Calculated properties

We ran PBEsol on a neutral C-site vacancy (site 1 of 2) in Nb$_{2}$TiC$_{3}$ in C2/m (pure-element reservoirs, 36-atom supercell) and found that its formation energy is 0.17 eV.
When BaSr$_{2}$RuSb$_{2}$O$_{6}$ in P3m1 is calculated with PBEsol (remark: doubtful: the cell and its end members may not have kept one structure), the energy of mixing from Ba3RuSb2O6 and Sr3RuSb2O6 in the P-3m1 structure is 0.932 meV/atom.
When a neutral Mn-on-Ni antisite in Mn$_{2}$NiGe in P4/mmm (pure-element reservoirs, 32-atom supercell) is calculated with PET-OMat-S (machine-learned potential), the formation energy is 0.20 eV.
When Se substituting for Te in USbTe in P4/nmm (1 in 8) is calculated with PBEsol, the density of states within about 0.4 eV of the Fermi level is 2.128 states/eV per atom, the spin polarisation near the Fermi level is 85.84 %, the net spin moment of the cell is 20.3 μB and the largest spin moment on one atom is 2.310 μB.
When NbNi3 in P63/mmc is calculated with PBEsol, the formation energy is -0.32 eV/atom. Experiment gives NbNi3 (δ) a formation enthalpy of -130 kJ/mol.
We ran PBEsol on a (11$\bar{2}$0)-oriented In$_{4}$PAs$_{3}$ surface in R$\bar{3}$m (4.0 Å thick film) and found that its surface energy is 0.54 J/m2.
We ran r2SCAN on Hf$_{3}$CuC in Cmcm and found that its volume is 16.4 Å³/atom.
When Y$_{3}$Cu$_{4}$Ge$_{4}$ in Immm is calculated with r2SCAN, the density is 7.002 g/cm³, the mean distance to the nearest neighbour is 2.616 Å, the lattice constant a is 4.187 Å, the lattice constant b is 6.625 Å, the lattice constant c is 13.88 Å and the mean distance from Ge to its 3 nearest neighbours is 2.509 Å.
We ran HISS+SOC on the (100) surface of BaIr2As2 in I4/mmm (6.1 Å film) (remark: doubtful: it includes the strain energy of another functional's geometry) and found that its surface energy is 1.11 J/m2.
We ran PBEsol on a (11$\bar{2}$0)-oriented GaAl$_{2}$N$_{2}$P surface in P3m1 (5.0 Å thick film) and found that its electron affinity is 4.28 eV.
We ran r2SCAN+rVV10+SOC on Zn incorporated on the Ag sublattice (6-fold site) in BaAg$_{2}$Bi$_{2}$ in P$\bar{1}$ (1/12 substitution) (remark: doubtful: it includes the strain energy of another functional's geometry) and found that its substitution energy is -0.04 eV.
When Ru substituting for V in ZnV2O4 in I41/amd (1 in 8) is calculated with PBEsol, the lattice constant a is 5.857 Å, the lattice constant c is 8.371 Å, the mean distance from the doped site to its 6 nearest neighbours is 2.069 Å and the change in volume per atom is 0.500 %.